Calculated properties

When the reaction Ru(EtCp)2 → C14H17Ru* + H* (by C-H scission; Ru(EtCp)2 = bis(ethylcyclopentadienyl)ruthenium) at a full inhibitor layer of (dimethylamino)trimethylsilane (bound by SiMe3(NMe2) + H* → SiC3H9* + C2H7N; 2.5 per nm²) on disordered RuO2 layer on Ru(0001), with 3.8 OH per nm² (a model of ruthenium's native oxide) (1.57 nm² cell, gas at 10 Pa) is calculated with transition-state theory on r2SCAN+rVV10 (remark: not checked against measurements; from a constrained structure, not a true saddle; one patch of a glass that a learned potential made; with estimated vibrations), the Arrhenius activation energy of the reaction from the adsorbed state (250 °C) is 2.37 eV, the log10 of the prefactor of the reaction from the adsorbed state in s⁻¹ (250 °C) is 12.6, the log10 of the rate constant of the reaction from the adsorbed state in s⁻¹ (250 °C) is -10.2 and the log10 of the forward rate per site in s⁻¹, ignoring the reverse reaction (250 °C) is -18.6.

We ran transition-state theory on optB88-vdW//r2SCAN+rVV10 on the reaction HfCp(NMe2)3 → C11H22HfN3* + H* (by C-H scission; HfCp(NMe2)3 = (cyclopentadienyl)tris(dimethylamido)hafnium) at a full inhibitor layer of butylamine (bound by BuNH2 → C4H10N* + ½ H2; 6.1 per nm²), less one molecule per cell, on bare W(110) (1.48 nm² cell, gas at 10 Pa) (remark: not checked against measurements; from a constrained structure, not a true saddle; the inhibitors move aside, over an unknown barrier; with estimated vibrations) and found that its Arrhenius activation energy of the reaction from the adsorbed state (250 °C) is 5.76 eV, its log10 of the rate constant of the reaction from the adsorbed state in s⁻¹ (250 °C) is -47.3 and its log10 of the reaction probability per collision (250 °C) is -58.3.

When the reaction BuSH → SBu* + H* (by S-H scission; BuSH = butanethiol) on bare (110) face of copper (1.08 nm² periodic slab, gas held at 10 Pa) is calculated with transition-state theory on rev-vdW-DF2//r2SCAN+rVV10 (remark: this method missed its lab check on sticking probabilities), the Arrhenius activation energy of the reaction from the adsorbed state (250 °C) is 0.22 eV, the log10 of the rate constant of the reaction from the adsorbed state in s⁻¹ (250 °C) is 10.9, the log10 of the reverse rate constant in s⁻¹ (250 °C) is 3.9 and the log10 of the reaction probability per collision (250 °C) is 0.0.

We ran transition-state theory on rev-vdW-DF2//r2SCAN+rVV10 on the reaction O-H* + Hf(NMe2)4 → O-Hf(NMe2)3* + HNMe2 (Hf(NMe2)4 = tetrakis(dimethylamido)hafnium) at a full inhibitor layer of pivalic acid (bound by tBuCOOH + OH* → C5H9O2* + H2O; 2.8 per nm²) on non-crystalline SiO2 with 4.1 surface OH groups per square nanometer (1.45 nm² periodic slab, gas held at 10 Pa) (remark: not checked against measurements; an unconfirmed saddle; one patch of a glass that a learned potential made; the slab has a lower form; with estimated vibrations) and found that its Arrhenius activation energy of the reaction from the adsorbed state (250 °C) is 0.78 eV, its log10 of the rate constant of the reaction from the adsorbed state in s⁻¹ (250 °C) is 0.2, its log10 of the reverse rate constant in s⁻¹ (250 °C) is 11.1 and its log10 of the reaction probability per collision (250 °C) is -13.1.

We ran transition-state theory on optB88-vdW//r2SCAN+rVV10 on the reaction Ru(tmm)(CO)3 → C7H5O3Ru* + H* (by C-H scission; Ru(tmm)(CO)3 = tricarbonyl(trimethylenemethane)ruthenium) at a full inhibitor layer of 1,2,4-triazole (bound by triazole → C2H3N3*; 3.8 per nm²) on bare Ru(0001) (1.57 nm² cell, gas at 10 Pa) (remark: not checked against measurements; with estimated vibrations) and found that its Arrhenius activation energy of the reaction from the adsorbed state (250 °C) is 1.29 eV, its log10 of the rate constant of the reaction from the adsorbed state in s⁻¹ (250 °C) is 0.0, its log10 of the reverse rate constant in s⁻¹ (250 °C) is 6.2 and its log10 of the reaction probability per collision (250 °C) is -11.1.

We ran transition-state theory on r2SCAN+rVV10 on the reaction [C8H17S]* + MoCl5 → Cl* + [C8H17S]MoCl4* at a full inhibitor layer of 1-octanethiol (bound by OctSH → C8H17S* + ½ H2; 5.9 per nm²) on bare (110) face of molybdenum (1.54 nm² periodic slab, gas held at 10 Pa) (remark: not checked against measurements; from a constrained structure, not a true saddle; the adsorbed precursor is ionized, so this holds only at about one per cell; the top may be a constrained point on the way into the layer; with estimated vibrations) and found that its Arrhenius activation energy of the reaction from the adsorbed state (400 °C) is 2.67 eV, its log10 of the prefactor of the reaction from the adsorbed state in s⁻¹ (400 °C) is 12.4 and its log10 of the rate constant of the reaction from the adsorbed state in s⁻¹ (400 °C) is -7.6.

When the reaction MoO2Cl2 → MoO2Cl2* (between the inhibitors) at a full inhibitor layer of acetylacetone (enol) (bound by Hacac → C5H7O2* + ½ H2; 3.4 per nm²), less one molecule per cell, on bare TiN(100) (1.78 nm² cell, gas at 10 Pa) is calculated with transition-state theory on r2SCAN+rVV10 (remark: not checked against measurements; from a constrained structure, not a true saddle; the adsorbed precursor is ionized, so this holds only at about one per cell; the top may be a constrained point on the way into the layer; with estimated vibrations), the Arrhenius activation energy of the reaction from the adsorbed state (400 °C) is 0.11 eV, the log10 of the prefactor of the reaction from the adsorbed state in s⁻¹ (400 °C) is 12.2 and the log10 of the rate constant of the reaction from the adsorbed state in s⁻¹ (400 °C) is 11.4.

When the reaction N-H* + Mo(NMe2)4 → N-Mo(NMe2)3* + HNMe2 (Mo(NMe2)4 = tetrakis(dimethylamido)molybdenum) at a full inhibitor layer of acetic acid (bound by AcOH + NH2* → C2H3O2* + NH3; 4.3 per nm²) on amorphous Si3N4 with 4.3 NH2 and 4.3 NH per nm² (1.16 nm² cell, gas at 10 Pa) is calculated with transition-state theory on HSE06-D3(BJ)//r2SCAN+rVV10 (remark: not checked against measurements; its edge-sharing tetrahedra may be unusually reactive; one patch of a glass that a learned potential made; the slab has a lower form; with estimated vibrations), the Arrhenius activation energy of the reaction from the adsorbed state (250 °C) is 2.09 eV, the log10 of the rate constant of the reaction from the adsorbed state in s⁻¹ (250 °C) is -8.2 and the log10 of the reaction probability per collision (250 °C) is -20.8.

When the reaction O-[C3H9Si]* + Mo(NtBu)2(NMe2)2 → O-Mo(NtBu)2(NMe2)* + [C3H9Si]NMe2 (Mo(NtBu)2(NMe2)2 = bis(tert-butylimido)bis(dimethylamido)molybdenum) at a full inhibitor layer of (dimethylamino)trimethylsilane (bound by SiMe3(NMe2) + H* → SiC3H9* + C2H7N; 2.7 per nm²) on non-crystalline Al2O3 with 7.2 surface OH groups per square nanometer (1.11 nm² periodic slab, gas held at 10 Pa) is calculated with transition-state theory on r2SCAN+rVV10 (remark: not checked against measurements; crowded by its periodic images; one patch of a glass that a learned potential made; the slab has a lower form; with estimated vibrations), the Arrhenius activation energy of the reaction from the adsorbed state (250 °C) is 2.21 eV, the log10 of the prefactor of the reaction from the adsorbed state in s⁻¹ (250 °C) is 10.2 and the log10 of the rate constant of the reaction from the adsorbed state in s⁻¹ (250 °C) is -11.2.

We ran transition-state theory on r2SCAN+rVV10 on the reaction C3H9Si* + H2O → C3H10Si + OH* at a full inhibitor layer of (dimethylamino)trimethylsilane (bound by SiMe3(NMe2) → SiC3H9* + C2H6N*; 1.3 per nm²) on bare TiSi2(001) in the C54 phase (1.57 nm² periodic slab, gas held at 10 Pa) (remark: this method missed its lab check on layers' densities and losses; the slab has a lower form; with estimated vibrations) and found that its Arrhenius activation energy of the reaction from the adsorbed state (250 °C) is 0.45 eV, its log10 of the prefactor of the reaction from the adsorbed state in s⁻¹ (250 °C) is 12.3, its log10 of the rate constant of the reaction from the adsorbed state in s⁻¹ (250 °C) is 7.9, its log10 of the reverse rate constant in s⁻¹ (250 °C) is 2.7 and its log10 of the reaction probability per collision (250 °C) is -2.0.

We ran transition-state theory on HSE06-D3(BJ)//r2SCAN+rVV10 on the reaction [C6H6N]* + MoO2Cl2 → Cl* + [C6H6N]MoO2Cl at a full inhibitor layer of aniline (bound by aniline + OH* → C6H6N* + H2O; 4.3 per nm²), less one molecule per cell, on non-crystalline InGaZnO4 with 6.9 surface OH groups per square nanometer (1.16 nm² periodic slab, gas held at 10 Pa) (remark: not checked against measurements; an unconfirmed saddle; one patch of a glass that a learned potential made; the slab has a lower form; with estimated vibrations) and found that its Arrhenius activation energy of the reaction from the adsorbed state (400 °C) is 0.92 eV, its log10 of the rate constant of the reaction from the adsorbed state in s⁻¹ (400 °C) is 6.4 and its log10 of the reaction probability per collision (400 °C) is -5.3.

We ran transition-state theory on optB88-vdW//r2SCAN+rVV10 on the reaction Hf(NMe2)4 → HfC8H24N4(H)* (in which the surface's O-H bond parts, with what it took from the surface in brackets; Hf(NMe2)4 = tetrakis(dimethylamido)hafnium) at a full inhibitor layer of butylamine (bound by BuNH2 + OH* → C4H10N* + H2O; 4.2 per nm²) on non-crystalline HfO2 with 6.7 surface OH groups per square nanometer (1.19 nm² periodic slab, gas held at 10 Pa) (remark: not checked against measurements; an unconfirmed saddle; one patch of a glass that a learned potential made; with estimated vibrations) and found that its Arrhenius activation energy of the reaction from the adsorbed state (250 °C) is 0.97 eV, its log10 of the rate constant of the reaction from the adsorbed state in s⁻¹ (250 °C) is 0.6 and its log10 of the forward rate per site in s⁻¹, ignoring the reverse reaction (250 °C) is -8.7.